First-principles data

4H-SiC (0001)–MgCu2 interface
functional: r2SCAN
interfacial energy per unit area (γ_int): 1.57 J m-2

ZnTe (111)B/Ge2Sb2Te5 (0001) stack
functional: r²SCAN+rVV10
work of separation: 0.37 J m-2
shortest interatomic distance across the interface: 2.69 angstrom
interfacial dipole energy: 1.34 eV

O-terminated diamond (111)–ZrSi interface
functional: r²SCAN with HSE06 band edges
remark: this method failed its lab check
barrier height ΦBn: 3.60 eV
barrier height ΦBp: 1.70 eV

MgSiAs2 (001) on CuInO2 (11-20)
functional: r²SCAN+rVV10 with HSE06 band edges
valence band offset Ev(MgSiAs2) − Ev(CuInO2): 0.76 eV
conduction band offset Ec(MgSiAs2) − Ec(CuInO2): 0.83 eV

MoSe2 (0001) with a tetragonal YSi2 (001) overlayer
functional: r²SCAN+rVV10 with HSE06 band edges
remark: this method failed a lab check: a barrier's change between two metals on one substrate
barrier height ΦBn: 0.49 eV
barrier height ΦBp: 0.91 eV

film of Cd (0001) on SiC (10−10) (4H structure)
functional: r²SCAN+rVV10
interfacial distance: 2.15 angstrom

Zn substituting for Ga at the Al(001)/GaAs(001) interface, As-terminated, 1.56 x 10^14 cm^-2
functional: HSE06
remark: an idealized interface; the same calculation in r2SCAN failed its lab check on Si and Ge
energy for Ga-site substitution in the GaAs interior with respect to the main interfacial site: 0.54 eV
relative energy E_rel at the gallium site in the 4th atomic plane of GaAs (main interface site as reference): 0.23 eV
E_rel (Ga site, GaAs atomic layer 2, main interface site = 0): 0.00 eV

LaYO3 (100)/WN (10-10) stack
functional: r²SCAN+rVV10
remark: an idealized interface; this method failed its lab check
relaxed-ion inverse interface capacitance: 0.4 m²/F
interface contribution to EOT (relaxed ions): 0.1 angstrom

Si0.5Ge0.5–Si0.84375Ge0.15625 heterointerface on a (001) Si0.5Ge0.5 substrate
functional: HSE06 + spin-orbit coupling
conduction band offset Ec(Si0.84375Ge0.15625) − Ec(Si0.5Ge0.5): -0.312 eV
valence band offset Ev(Si0.5Ge0.5) − Ev(Si0.84375Ge0.15625): 0.192 eV
theoretical band gap Eg of Si0.5Ge0.5: 0.968 eV
theoretical band gap Eg of Si0.84375Ge0.15625: 0.849 eV

a-ZrO2 covered by largely disordered Ta3Ca, with 2 O/nm² at the interface
functional: r2SCAN
remark: a learned potential made the glass
work function of the separated electrode: 3.476 eV
unrelaxed interfacial separation energy per unit area: 4.658 J m-2

BaZr0.25Sn0.75O3–PbZrO3 heterointerface on a (001) Ba0.5Sr0.5HfO3 substrate
functional: a dielectric-dependent hybrid + spin-orbit coupling
remark: this method failed a lab check: barrier for electrons
conduction band offset Ec(PbZrO3) − Ec(BaZr0.25Sn0.75O3): 0.040 eV

BaZnO2 (10-10) on KHoS2 (0001)
functional: r²SCAN+rVV10 with HSE06 band edges
remark: 4f levels left out
valence band offset Ev(BaZnO2) − Ev(KHoS2): -0.66 eV
conduction band offset Ec(BaZnO2) − Ec(KHoS2): 0.14 eV

Ir2Si (001)/ScSb (100) stack
functional: r²SCAN+rVV10
work of separation: 2.33 J m-2
shortest interatomic distance across the interface: 2.58 angstrom
work function difference (Ir2Si minus ScSb): 0.98 eV

Si2N2O (110) on La2SiO5 (010)
functional: r²SCAN+rVV10 with HSE06 band edges
valence band offset Ev(Si2N2O) − Ev(La2SiO5): 0.31 eV
conduction band offset Ec(Si2N2O) − Ec(La2SiO5): 0.72 eV

P31c Si3N4(10-10) on Pnma SrRuO3(100)
functional: r²SCAN+rVV10
remark: this method missed its lab check
out-of-plane static permittivity of the film's bulk crystal: 7.84
bulk ε∞,zz of the film material (z along the film normal): 4.07

CuAlTe2 (001) on CdSnP2 (100), fit 2
functional: r²SCAN+rVV10
remark: not checked against measurements
valence band offset Ev(CuAlTe2) − Ev(CdSnP2): 0.87 eV
conduction band offset Ec(CuAlTe2) − Ec(CdSnP2): 1.60 eV

SrO (100) on cubic C (100)
functional: r²SCAN+rVV10 with HSE06 band edges
valence band offset Ev(SrO) − Ev(C): 0.64 eV
conduction band offset Ec(SrO) − Ec(C): 0.11 eV

Hf3Rh5 on AlGaAs2(001)
functional: r2SCAN
interfacial energy per unit area (γ_int): 0.90 J m-2

Ge (110)/AlInP2 (100) [zincblende (110)] stack
functional: r²SCAN+rVV10
work of separation: 2.24 J m-2
shortest interatomic distance across the interface: 2.37 angstrom
dipole at the interface: 0.14 eV

R3m MoS2(0001) on P63mc ZnO(0001)A
functional: r²SCAN+rVV10 with HSE06 band edges
valence band offset Ev(MoS2) − Ev(ZnO): 0.12 eV
conduction band offset Ec(MoS2) − Ec(ZnO): -0.99 eV

NiSi2 on Cd2SeTe(001)
functional: r²SCAN with HSE06 band edges
remark: this method failed a lab check: a barrier's change between two contacts on one III–V crystal; this method failed a lab check: a barrier's change between two nitrides or other such compounds on Si or Ge
barrier height ΦBn: 0.31 eV
barrier height ΦBp: 0.79 eV

ZnS0.25Se0.75–MgS0.8125Se0.1875 heterointerface on a (001) GaAs substrate
functional: HSE06 + spin-orbit coupling
conduction band offset Ec(MgS0.8125Se0.1875) − Ec(ZnS0.25Se0.75): 0.451 eV
valence band offset Ev(ZnS0.25Se0.75) − Ev(MgS0.8125Se0.1875): 1.232 eV
theoretical band gap Eg of ZnS0.25Se0.75: 2.423 eV
theoretical band gap Eg of MgS0.8125Se0.1875: 4.106 eV

GdAlO3 (100)/Ba2OTe (001) stack
functional: r²SCAN+rVV10
work of separation: 0.88 J m-2
shortest interatomic distance across the interface: 2.67 angstrom
interfacial dipole energy: 0.57 eV

Pt substituting for Al at the Al(001)/Si(001) interface, 1.69 x 10^14 cm^-2
functional: HSE06
remark: the contact is strongly strained; an idealized interface; the same calculation in r2SCAN failed its lab check
site energy when replacing a host atom in the second aluminum atomic layer, with the main interface site taken as zero: 0.00 eV
ΔE vs. main interface site (Al site, Al interior): 0.39 eV

In0.875Al0.125P/In0.4375Al0.5625As0.8125P0.1875 on GaAs(001)
functional: HSE06 + spin-orbit coupling
conduction band offset Ec(In0.4375Al0.5625As0.8125P0.1875) − Ec(In0.875Al0.125P): 0.240 eV
valence band offset Ev(In0.875Al0.125P) − Ev(In0.4375Al0.5625As0.8125P0.1875): -0.165 eV
theoretical band gap Eg of In0.875Al0.125P: 1.716 eV
theoretical band gap Eg of In0.4375Al0.5625As0.8125P0.1875: 1.791 eV

KAlF4 (001) on MgTe2 (100)
functional: r²SCAN+rVV10 with HSE06 band edges
valence band offset Ev(KAlF4) − Ev(MgTe2): -2.38 eV
conduction band offset Ec(KAlF4) − Ec(MgTe2): 5.58 eV

MgSe0.5625Te0.4375–GaSb heterointerface on a (110) GaSb substrate
functional: HSE06 + spin-orbit coupling
remark: this method failed a lab check: barrier for electrons
conduction band offset Ec(GaSb) − Ec(MgSe0.5625Te0.4375): -0.422 eV

1L h-BN/NiAl (110) interface
functional: r²SCAN+rVV10 with HSE06 band edges
barrier height ΦBn: 3.328 eV
barrier height ΦBp: 2.293 eV

cubic ZrO2 (111)/Ba2BiSbO6 (0001) stack
functional: r²SCAN+rVV10
work of separation: 0.29 J m-2
shortest interatomic distance across the interface: 2.96 angstrom
interfacial dipole energy: -0.04 eV

InSe (0001) [P63/mmc] on Pb3O4 (110)
functional: r²SCAN+rVV10 with HSE06 band edges
valence band offset Ev(InSe) − Ev(Pb3O4): -0.03 eV
conduction band offset Ec(InSe) − Ec(Pb3O4): -0.65 eV

Fm-3m NdS(100) on Pnma GeSe(001)
functional: r²SCAN+rVV10 with HSE06 band edges
remark: this method failed a lab check: a barrier's change between two metals on one substrate; 4f levels left out
barrier height ΦBn: 0.72 eV
barrier height ΦBp: 0.62 eV

PbTe (111)/Ta2O5 (110) stack
functional: r²SCAN+rVV10
work of separation: 0.67 J m-2
shortest interatomic distance across the interface: 2.36 angstrom
interfacial dipole energy: -0.35 eV